At the r2SCAN meta-GGA level, a Sn_In center in Cu₅In [P6̄2m] (site fraction 1/6) shows an electronic DOS in a window of about ±0.4 eV centered on the Fermi energy of 0.289 states/eV per atom.